First-principles data

- YAlN2 (space group C2/m): LDA (remark: doubtful) mh* (harmonic average over directions) 0.621 m_e
- RbAgS (space group P4/nmm): RPBE (remark: doubtful) mh* (harmonic average over directions) 1.077 m_e
- Pb2Mg3S4Se (space group No. 44): PBE mh* (harmonic average over directions) 1.389 m_e
- HfTi3O8 (space group No. 47): PBEsol mh* (harmonic average over directions) 2.316 m_e
- SnWO5 (space group No. 26): PBE+U (remark: doubtful) mh* (harmonic average over directions) 3.709 m_e
- Ge3Si5 (space group No. 8), under uniaxial strain of +1% in the [100] direction: PBEsol mh* (harmonic average over directions) 0.167 m_e, strain energy per atom 0.926 meV per atom, uniaxial stress (tension positive) 1.535 GPa
- Rb4Si2GeCS2 (space group No. 8), under uniaxial strain of +0.8% in the [100] direction: PBEsol+D3(BJ) (remark: doubtful) mh* (harmonic average over directions) 1.620 m_e
- HfSi2O6 (space group C222): LDA (remark: doubtful) mh* (harmonic average over directions) 1.905 m_e
- AgAlSSe (space group No. 9), under biaxial strain of -0.75% in the (010) plane: PBE mh* (harmonic average over directions) 0.508 m_e, strain energy per atom 0.759 meV per atom, mean biaxial stress (tension positive) -0.659 GPa
- HfZrSeS3O2, two-dimensional crystal, ε_biax = +2% in plane: GLLB-SC mh* (harmonic average over directions) 0.526 m_e
- GaAl2BN4 (space group No. 156): PBEsol mh* (harmonic average over directions) 0.662 m_e
- AlB3N4 (space group R3m), at 3 GPa: GFN1-xTB (tight binding) (remark: doubtful) mh* (harmonic average over directions) 2.256 m_e
- B5P3As2 (space group R3m), +3% biaxial strain in the (0001) plane, other dimensions held: PBEsol mh* (harmonic average over directions) 0.266 m_e, strain energy per atom 27.41 meV per atom, mean biaxial stress (tension positive) 11.14 GPa
- InAl2N3 (space group No. 36), under biaxial strain of -2% in the (001) plane: GLLB-SC mh* (harmonic average over directions) 0.797 m_e
- HfZrSi2O8 (space group No. 35): PBE mh* (harmonic average over directions) 2.311 m_e
- WSeTe, two-dimensional crystal: r2SCAN+D3(BJ) mh* (harmonic average over directions) 0.502 m_e